DFT results

| Formula | Symmetry | Theory | Result |
|---|---|---|---|
| tetragonal Ca2MgRh5Si2 | P4/mbm | DFT (r2SCAN) | unscreened intraband plasma energy 3.48 eV; lowest principal unscreened plasma frequency 2.87 eV; first (lowest) plasmon energy 12.93 eV; localized surface plasmon resonance quality factor −ε1/ε2 at 633 nm 0.27; solar absorptance of an opaque sample 43 %; fraction of daylight transmitted by a 10-nm-thick film 30 % |
| Nb10C7 | C2/m | DFT (r2SCAN) | unscreened intraband plasma energy 2.39 eV; lowest principal unscreened plasma frequency 2.24 eV; first (lowest) plasmon energy 22.63 eV; solar absorptance of an opaque sample 43 %; fraction of daylight transmitted by a 10-nm-thick film 20 %; hyperbolic bandwidth 0.00 eV |
| K2La2PaSe6 | C2/m | r2SCAN+rVV10 shifted to the HSE06 gap | n(0) 2.17; high-frequency dielectric constant 4.70; index of refraction n for 589 nm light 2.34; long-wavelength birefringence 0.182; birefringence (λ = 589 nm) 0.314; direct-transition absorption onset at α = 1 × 10⁴ cm⁻¹ 2.19 eV |
| monoclinic AgCeKSe3 | P21/m | hybrid DFT (HSE06) | calculated electronic band gap 1.1 eV |
| monoclinic Ag2Au2Ge | C2/m | DFT (r2SCAN) | n(Ge 4p) per atom summed over filled states 3.0; occupied Ge 4p band center relative to the Fermi level -3.90 eV |
| monoclinic IrLa6P2S3 | C2/m | r2SCAN+rVV10 | ε2^inter(0.5 eV) 40; ε2^inter(0.75 eV) 23; ε2^inter(1 eV) 11; ε2^inter(1.25 eV) 7.0; ε2^inter(1.5 eV) 3.6; ε2^inter(2 eV) 2.3 |
| hexagonal Au2In3Y3 | P-62m | DFT (r2SCAN) | ΔEf -0.8 eV/atom |
| tetragonal Ag2As2Sr | P4/nmm | DFT (r2SCAN) | density of states at the Fermi energy 0.34 per eV per atom |